DFT results

At the DFT (r2SCAN) level, the Rh-enriched APB on (1 1 1) with fault vector 1/2[1 -1 1] in CsCl-type RhAl (remark: not checked against measurements) shows a γ_APB at μ_Al = μ_Al(elemental) of 3.183 J/m².
At the RPBE level, the a fault with a vector of about [0.25 -0.5 0.25], which began as the Al-rich antiphase boundary on (1 0 1) with displacement vector 1/2[1 -1 0] in L12 Al3Lu (remark: not checked against measurements; it slid to another displacement vector as it relaxed) shows a γ_APB at μ_Al = μ_Al(elemental) of 0.253 J/m².